At the PBEsol+DMFT level, Hg2V in No. 139 shows a maximum long-time d-shell magnetic moment in the paramagnetic phase of 2.818 μB and a maximum equal-time d-shell moment of 3.193 μB.
According to r2SCAN+D3(BJ), C6F8O4 in No. 2 (at 1.5 GPa) (remark: without LO-TO splitting) has a highest Γ-point phonon frequency of 1817 cm^-1.
As measured, unstrained ZnS (sphalerite, F-43m) has a band gap of 3.6 eV (at Γ). At the HSE06 hybrid DFT level, ZnS in P63mc (-1.2% uniaxial strain along [11-20]) shows a calculated E_g^dir of 3.385 eV.
According to DFT (PBEsol), wolframite-type MoMgO4 in No. 13 has a CBM effective mass of 1.80 m0.